With AM05, we obtain for triclinic MgZn5S2Se2Te2 (P1, no. 1) (remark: doubtful: it includes the strain energy of another functional's geometry) an E_f of -0.65 eV/atom.
Calculations on orthorhombic PbHg2ZnTe4 (Pmm2, no. 25) with SCAN (remark: doubtful: it includes the strain energy of another functional's geometry) yield an E_f of -0.22 eV/atom.
With DFT (LDA), we obtain for cubic LaO (I-43m, no. 217) (remark: doubtful: it includes the strain energy of another functional's geometry) an E_f of -2.91 eV/atom.
Calculations on Ba3La4O9 (R32) with DFT-PBEsol yield an E_f of -3.09 eV/atom.
With DFT-HSE06, we obtain for Ir3Rh (P4/mmm) an E_f of 0.00 eV/atom.
Calculations on cubic In4Co4BiSb3 (P-43m, no. 215) with DFT-HSE06 yield an E_f of 0.17 eV/atom.
Calculations on tetragonal MgPt6Si (P4/mmm, no. 123) with DFT-HSE06 yield an E_f of -0.60 eV/atom.
Calculations on hexagonal Hf2N2Se (P63/mmc, no. 194) with vdW-DF (remark: doubtful: it includes the strain energy of another functional's geometry) yield an E_f of -1.84 eV/atom.
With optB88-vdW, we obtain for trigonal Al2AuCu9 (P-3m1, no. 164) (remark: doubtful: it includes the strain energy of another functional's geometry) an E_f of -0.11 eV/atom.
With DFT-HSE06, we obtain for BaPt3 (R-3m) an E_f of -0.73 eV/atom.
With DFT-PBEsol, we obtain for Ga3InAsSb2P (Pm) an E_f of -0.18 eV/atom.
Calculations on Ra2Be4As3P (Amm2) with PET-MAD-S 1.6 (machine-learned potential) yield an E_f of -0.74 eV/atom.